Relaxed structures from a DFT study of Rh(CH2CHCH2)3 adsorbed on Rh(111) precovered with 3.8 NH per nm²

They can include metastable forms and reference structures, such as a clean host or a free molecule. Learned potentials proposed many of the starting structures, and made any amorphous part.

A slab (C9H21N6Rh101), relaxed in rev-vdW-DF2 with the first 50 atoms held:
137
Lattice="13.4753 0 0 -6.7377 11.67 0 0 0 27.5" pbc="T T F"
Rh 0 1.556 6
Rh 2.695 1.556 6
Rh 5.39 1.556 6
Rh 8.085 1.556 6
Rh 10.78 1.556 6
Rh -1.347 3.89 6
Rh 1.348 3.89 6
Rh 4.043 3.89 6
Rh 6.738 3.89 6
Rh 9.433 3.89 6
Rh -2.695 6.224 6
Rh 0 6.224 6
Rh 2.695 6.224 6
Rh 5.39 6.224 6
Rh 8.085 6.224 6
Rh -4.043 8.558 6
Rh -1.347 8.558 6
Rh 1.348 8.558 6
Rh 4.043 8.558 6
Rh 6.738 8.558 6
Rh -5.39 10.892 6
Rh -2.695 10.892 6
Rh 0 10.892 6
Rh 2.695 10.892 6
Rh 5.39 10.892 6
Rh 1.348 0.778 8.2
Rh 4.043 0.778 8.2
Rh 6.738 0.778 8.2
Rh 9.433 0.778 8.2
Rh 12.128 0.778 8.2
Rh 0 3.112 8.2
Rh 2.695 3.112 8.2
Rh 5.39 3.112 8.2
Rh 8.085 3.112 8.2
Rh 10.78 3.112 8.2
Rh -1.347 5.446 8.2
Rh 1.348 5.446 8.2
Rh 4.043 5.446 8.2
Rh 6.738 5.446 8.2
Rh 9.433 5.446 8.2
Rh -2.695 7.78 8.2
Rh 0 7.78 8.2
Rh 2.695 7.78 8.2
Rh 5.39 7.78 8.2
Rh 8.085 7.78 8.2
Rh -4.043 10.114 8.2
Rh -1.347 10.114 8.2
Rh 1.348 10.114 8.2
Rh 4.043 10.114 8.2
Rh 6.738 10.114 8.2
Rh 5.393 0 10.328
Rh 9.43 2.341 10.349
Rh 5.388 4.662 10.325
Rh 2.693 9.337 10.344
Rh 2.694 0.008 10.383
Rh 8.078 0.006 10.379
Rh 10.785 0.001 10.384
Rh 13.472 0.004 10.375
Rh -1.346 2.332 10.377
Rh 1.345 2.348 10.369
Rh 4.037 2.336 10.389
Rh 6.74 2.328 10.39
Rh -0.001 4.667 10.37
Rh 2.695 4.677 10.389
Rh 8.08 4.661 10.385
Rh 10.777 4.67 10.384
Rh -1.353 6.998 10.353
Rh 1.342 6.996 10.364
Rh 4.048 6.99 10.362
Rh 6.74 6.996 10.389
Rh 9.433 6.996 10.358
Rh -2.679 9.332 10.373
Rh -0.008 9.329 10.394
Rh 5.388 9.33 10.37
Rh 8.081 9.338 10.355
Rh 2.689 1.558 12.528
Rh -1.314 3.875 12.496
Rh 6.721 8.537 12.545
Rh -4.076 8.616 12.512
Rh 2.693 10.898 12.522
Rh 5.388 1.529 12.598
Rh 10.793 1.539 12.592
Rh -0.004 1.576 12.632
Rh 8.095 1.569 12.594
Rh 1.35 3.929 12.634
Rh 4.009 3.887 12.6
Rh 6.686 3.865 12.591
Rh -0.009 6.193 12.611
Rh 2.663 6.236 12.619
Rh 5.421 6.233 12.62
Rh 8.091 6.264 12.61
Rh -1.341 8.542 12.589
Rh 4.072 8.545 12.599
Rh 1.368 8.597 12.619
Rh -5.403 10.867 12.57
Rh -2.738 10.859 12.613
Rh 0.047 10.862 12.615
Rh 5.383 10.86 12.579
Rh 9.421 3.894 12.74
Rh -2.708 6.237 12.741
N 5.359 4.665 13.817
N 2.708 7.799 13.836
N -1.348 11.623 13.792
N 9.455 2.237 13.861
N 9.347 5.5 13.912
N -1.265 7.037 13.862
H 13.026 0.408 14.049
H 2.178 1.529 14.595
C 1.206 2.07 14.576
C 1.281 3.514 14.721
H -4.371 9.287 14.695
C 0.015 1.314 14.811
H 5.365 4.65 14.844
H -1.334 11.617 14.819
H 9.42 2.172 14.886
H 9.309 5.527 14.938
H -1.196 7.083 14.886
H 2.711 7.8 14.863
H 3.868 10.04 14.871
H 2.22 3.902 15.134
H 0.386 3.994 15.137
H -0.819 1.879 15.247
Rh 6.787 10.821 15.272
H 7.199 7.922 15.447
C -4.912 9.58 15.61
C 4.618 10.04 15.665
H -3.899 11.476 15.663
H 11.177 0.488 15.936
C 7.46 8.813 16.027
H 4.84 9.076 16.122
C -4.664 10.865 16.149
C 4.918 11.246 16.31
H 7.135 8.819 17.071
H -4.83 11.071 17.209
C 5.99 11.337 17.238
H 13.002 0.65 17.629
H 6.211 10.498 17.901
